Simulation summary

Q: What does hybrid DFT (HSE06) give for the (100) surface of Zr2MoN3 (C2/m) (17.1 Å film)?
A: The theoretical band gap is 0.0 eV.

Task: estimate the r2SCAN+SOC result for a Zr4SiC2P(11-20) slab (P-6m2, #187) (6.7 Å thick film).
Answer: theoretical band gap 0.0 eV

Task: estimate the hybrid DFT (HSE06) result for the (100) surface of Ti5WGe2Si2 (Cmmm) (7.1 Å film).
Answer: theoretical band gap 0.0 eV

Task: estimate the HSE12s result for a VMo(110) slab (Fd-3m, #227) (17.2 Å thick film).
Answer: theoretical band gap 0.0 eV